Calculated properties

Formula  System  Functional  Remark  log10 of the equilibrium site occupancy (fraction of sites) by the intact molecule at 250 °C, neglecting reactions
amorphous SiO2 with 4.1 OH per nm², carrying the product of O-H* + Ru(C6H6)(chd) → O-Ru(C6H6)(chd·H)*  H2 adsorbed, supercell area 1.45 nm², p_gas = 10 Pa  transition-state theory on rev-vdW-DF2//r²SCAN+rVV10  not checked against measurements; one patch of a glass that a learned potential made; the precursor's own reaction is doubtful; the reference surface relaxed to a lower form; the slab has a lower form  -8.3